{"compound": "DyAgSb2", "space_group": "P4/nmm", "method": "r2SCAN", "mean Bader charge (Dy) [e]": 1.60, "mean Bader charge (Ag) [e]": -0.14, "mean Bader charge (Sb) [e]": -0.73}
{"compound": "triclinic C12H14MgN4O10", "space_group": "P-1, triclinic", "method": "r²SCAN+rVV10", "mean Bader charge (Mg) [e]": 1.78, "mean Bader charge (C) [e]": 0.94, "mean Bader charge (O) [e]": -1.30, "mean Bader charge (N) [e]": -1.36, "mean Bader charge (H) [e]": 0.38}
{"compound": "monoclinic Bi1 In2 Sb1 Te4", "space_group": "P2/m, monoclinic", "method": "r²SCAN+rVV10", "mean Bader charge (Bi) [e]": 0.70, "mean Bader charge (In) [e]": 0.55, "mean Bader charge (Sb) [e]": 0.54, "mean Bader charge (Te) [e]": -0.59}
{"compound": "monoclinic Cr3 O13 P3 Sr1", "space_group": "P2_1/m, monoclinic", "method": "r²SCAN+U", "mean Bader charge (Sr) [e]": 1.70, "mean Bader charge (Cr) [e]": 1.96, "mean Bader charge (P) [e]": 3.89, "mean Bader charge (O) [e]": -1.48}
{"compound": "MoZn3", "space_group": "Cmmm", "method": "r2SCAN", "mean Bader charge (Mo) [e]": 0.14, "mean Bader charge (Zn) [e]": -0.05}
{"compound": "Ti2PtZn", "space_group": "I4/mmm", "method": "r2SCAN", "mean Bader charge (Ti) [e]": 1.23, "mean Bader charge (Pt) [e]": -2.00, "mean Bader charge (Zn) [e]": -0.46}
{"compound": "tetragonal intermetallic TiV5Mn4", "space_group": "P4/mmm, tetragonal", "method": "r2SCAN", "mean Bader charge (Ti) [e]": 0.68, "mean Bader charge (V) [e]": 0.37, "mean Bader charge (Mn) [e]": -0.63}
{"compound": "orthorhombic intermetallic CaSc2Ga6", "space_group": "Immm, orthorhombic", "method": "r2SCAN", "mean Bader charge (Ca) [e]": 1.41, "mean Bader charge (Sc) [e]": 1.45, "mean Bader charge (Ga) [e]": -0.72}
{"compound": "monoclinic tin telluride (Sn5Te7)", "space_group": "C2/m, monoclinic", "method": "r²SCAN+rVV10", "mean Bader charge (Sn) [e]": 0.75, "mean Bader charge (Te) [e]": -0.54}
{"compound": "monoclinic intermetallic Ca8IrIn2", "space_group": "C2/m, monoclinic", "method": "r2SCAN", "mean Bader charge (Ca) [e]": 1.20, "mean Bader charge (Ir) [e]": -3.70, "mean Bader charge (In) [e]": -2.93}
{"compound": "SbS2", "space_group": "P21", "method": "r²SCAN+rVV10", "mean Bader charge (Sb) [e]": 1.25, "mean Bader charge (S) [e]": -0.63}
{"compound": "KBa4Sb3O12", "space_group": "Im-3m", "method": "r2SCAN", "mean Bader charge (K) [e]": 0.82, "mean Bader charge (Ba) [e]": 1.61, "mean Bader charge (Sb) [e]": 2.96, "mean Bader charge (O) [e]": -1.35}